Simulation summary

An O atom (neighbours Ga at 1.87 Å (which has 3 O), Ga at 1.95 Å (5 O), Ga at 1.95 Å (4 O); 1.91 Å from the defect) at an O vacancy with one H 3.0 Å away (charge 0; as H on metal; the missing O was bonded to 3 Ga; the metals nearest to the vacant site are Ga at 1.2 Å, Ga at 1.8 Å, Ga at 2.5 Å, Ga at 3.1 Å and Ga at 3.2 Å) in Ga2O3 in the amorphous phase was studied in r²SCAN (remark: a learned potential made the glass; this form is never the stable one in HSE06), where its local s spin magnetization inside the PAW sphere equals 0.004 electrons and its np↑ − np↓ within the atomic PAW sphere equals 0.074 electrons.
An O atom (neighbours Ga at 1.84 Å (which has 4 O), Ga at 1.91 Å (4 O), Zn at 2.00 Å (4 O); 3.77 Å from the defect) at an O vacancy holding one H (charge 0; as H on metal; the missing O was bonded to 1 In, 1 Ga and 1 Zn; nearest metals Ga at 1.3 Å, Zn at 2.2 Å, In at 2.3 Å, In at 3.1 Å and Ga at 3.5 Å) in a-InGaZnO4 obtained at a quenching rate of 270 K ps⁻¹ was studied in HSE06 on r2SCAN geometries (remark: a learned potential made the glass; it may ionize in a larger cell; this form is never the stable one in HSE06), where its local s spin magnetization inside the PAW sphere equals 0.005 electrons and its np↑ − np↓ within the atomic PAW sphere equals 0.026 electrons.
Within r²SCAN, an O atom (neighbours Ga at 1.85 Å (which has 4 O), Ga at 1.86 Å (3 O), Zn at 1.91 Å (4 O); 2.82 Å from the defect) at an O vacancy holding one H (charge 0; as H on metal; the missing O was bonded to 1 Ga and 2 Zn; nearest metals Ga at 1.7 Å, Zn at 2.0 Å, Zn at 2.1 Å, Ga at 2.9 Å and Zn at 3.3 Å) in a-GaZnO (Ga:Zn = 1:1) (remark: a learned potential made the glass; it may ionize in a larger cell; this form is never the stable one in HSE06) is found to have a local s spin magnetization inside the PAW sphere of 0.010 electrons and a np↑ − np↓ within the atomic PAW sphere of 0.027 electrons.
Within HSE06 on r2SCAN geometries, a Zn atom (neighbours O at 1.91, 1.95 and 2.09 Å; H at 1.68 Å; nearest metal In at 3.03 Å; 1.68 Å from the defect) at an O vacancy holding one H (charge 0; as H on metal; the missing O was bonded to 1 In, 1 Ga and 2 Zn; nearest metals Zn at 1.8 Å, Ga at 1.9 Å, Zn at 2.1 Å, In at 2.6 Å and Zn at 3.3 Å) in amorphous phase of In-Ga-Zn-O with 4:2:3 cation stoichiometry (remark: a learned potential made the glass; it may ionize in a larger cell; this form is never the stable one in HSE06) is found to have a local s spin magnetization inside the PAW sphere of 0.002 electrons, a np↑ − np↓ within the atomic PAW sphere of 0.007 electrons and an on-site d spin population (PAW sphere) of 0.004 electrons.
An O atom (neighbours Ga at 1.82 Å (which has 4 O), Ga at 1.85 Å (3 O), In at 2.35 Å (5 O); 3.48 Å from the defect) at an O vacancy with one H 3.1 Å away (charge 0; as a hydroxyl; the missing O was bonded to 1 In and 2 Ga; the metals nearest to the vacant site are Ga at 1.5 Å, Ga at 1.5 Å, Ga at 3.0 Å, In at 3.0 Å and In at 3.4 Å) in a-InGaO (In:Ga = 1:5) was studied in r²SCAN (remark: a learned potential made the glass; this form is never the stable one in HSE06), where its local s spin magnetization inside the PAW sphere equals 0.006 electrons and its np↑ − np↓ within the atomic PAW sphere equals 0.054 electrons.
An H atom (neighbours Ga at 1.61 Å (which has 3 O), Ga at 1.79 Å (4 O); nearest O at 2.48 and 2.49 Å) at an O vacancy with one H 3.1 Å away (charge 0; as H on metal; the missing O was bonded to 2 Ga and 1 Zn; the metals nearest to the vacant site are In at 1.9 Å, Zn at 2.2 Å, Ga at 2.7 Å, In at 3.0 Å and Ga at 3.1 Å) in amorphous phase of In-Ga-Zn-O with 1:1:2 cation stoichiometry was studied in LAK on r2SCAN geometries (remark: a learned potential made the glass; it may ionize in a larger cell; this form is never the stable one in HSE06), where its local s spin magnetization inside the PAW sphere equals 0.001 electrons.
Within HSE06 on r2SCAN geometries, an H atom (neighbours Zn at 1.72 Å (which has 4 O), In at 1.93 Å (3 O); nearest O at 2.43 and 2.47 Å) at an O vacancy holding one H (charge 0; as H on metal; the missing O was bonded to 2 In, 1 Ga and 1 Zn; nearest metals In at 2.0 Å, Zn at 2.2 Å, Ga at 2.4 Å, In at 2.9 Å and Ga at 3.5 Å) in amorphous phase of In-Ga-Zn-O with 2:3:1 cation stoichiometry (remark: a learned potential made the glass; it may ionize in a larger cell; this form is never the stable one in HSE06) is found to have a local s spin magnetization inside the PAW sphere of 0.026 electrons.
Within LAK on r2SCAN geometries, an H atom (neighbours Ga at 1.57 Å (which has 4 O); nearest O at 2.45 and 2.49 Å) at an O vacancy with one H 2.9 Å away (charge 0; as H on metal; the missing O was bonded to 3 Ga; the metals nearest to the vacant site are Ga at 1.7 Å, Ga at 1.8 Å, Ga at 2.2 Å, Ga at 3.4 Å and Ga at 3.4 Å) in amorphous Ga-Zn oxide (Ga:Zn = 5:1) (remark: a learned potential made the glass; this form is never the stable one in HSE06) is found to have a local s spin magnetization inside the PAW sphere of 0.003 electrons.
An H atom (neighbours Zn at 1.67 Å (which has 3 O), Zn at 1.68 Å (3 O); nearest O at 2.59 and 2.68 Å) at an O vacancy with one H 2.1 Å away (charge 0; as H on metal; the missing O was bonded to 1 Ga and 3 Zn; the metals nearest to the vacant site are Ga at 1.7 Å, Zn at 2.1 Å, Zn at 2.4 Å, Zn at 2.4 Å and Zn at 3.3 Å) in a-GaZnO (Ga:Zn = 1:2) was studied in r²SCAN (remark: a learned potential made the glass; it may ionize in a larger cell; this form is never the stable one in HSE06), where its local s spin magnetization inside the PAW sphere equals 0.005 electrons.
Within HSE06 on r2SCAN geometries, an O atom (neighbours Ga at 1.79 Å (which has 3 O), Zn at 1.91 Å (4 O), In at 2.15 Å (5 O); 2.91 Å from the defect) at an O vacancy with one H 3.8 Å away (charge 0; as H on metal; the missing O was bonded to 2 In and 1 Zn; the metals nearest to the vacant site are Zn at 1.6 Å, Ga at 1.8 Å, Zn at 2.2 Å, Zn at 3.1 Å and In at 3.1 Å) in amorphous phase of In-Ga-Zn-O with 2:1:2 cation stoichiometry (remark: a learned potential made the glass; this form is never the stable one in HSE06) is found to have a local s spin magnetization inside the PAW sphere of 0.005 electrons and a np↑ − np↓ within the atomic PAW sphere of 0.061 electrons.
An In atom (neighbours O at 2.14, 2.17, 2.18, 2.24 and 2.27 Å; H at 1.93 Å; nearest metal Zn at 3.19 Å; 1.93 Å from the defect) at an O vacancy with one H 2.2 Å away (charge 0; as H on metal; the missing O was bonded to 2 In and 1 Ga; the metals nearest to the vacant site are Ga at 1.7 Å, In at 2.0 Å, In at 2.4 Å, Ga at 3.4 Å and Zn at 3.5 Å) in amorphous phase of In-Ga-Zn-O with 3:1:2 cation stoichiometry was studied in HSE06 on r2SCAN geometries (remark: a learned potential made the glass; this form is never the stable one in HSE06), where its local s spin magnetization inside the PAW sphere equals 0.010 electrons, its np↑ − np↓ within the atomic PAW sphere equals 0.012 electrons and its on-site d spin population (PAW sphere) equals 0.005 electrons.
Within LAK on r2SCAN geometries, a Ga atom (neighbours O at 1.80, 1.84, 1.85 and 1.89 Å; nearest metal Ga at 2.95 Å; 4.45 Å from the defect) at an O vacancy (charge +1; the missing O was bonded to 2 Ga and 1 Zn; nearest metals Ga at 1.6 Å, Zn at 1.8 Å, Ga at 3.1 Å, Zn at 3.3 Å and Ga at 3.5 Å) in a-GaZnO (Ga:Zn = 2:1) (remark: a learned potential made the glass; this form is never the stable one in HSE06) is found to have a local s spin magnetization inside the PAW sphere of 0.004 electrons, a np↑ − np↓ within the atomic PAW sphere of 0.004 electrons and an on-site d spin population (PAW sphere) of 0.001 electrons.